Computed values

## BaInCuS3 in Cmcm
LDA results
formation energy from the elements: -1.21 eV atom⁻¹

## NaAlCr2O8 in C2/m
HSE06 results
theoretical minimum direct band gap: 3.726 eV

## Mg2MoSe5 in Cmcm, P = 15 GPa
PBEsol results
volume per atom: 17.8 Å³ per atom

## MgCu2SiS4 in Pmn21, +1% biaxial strain in the (001) plane, other dimensions held
HSE06 results
theoretical E_g: 3.01 eV
observed: unstrained MgCu2SiS4 (orthorhombic, Pmn21): band gap = 3.2 eV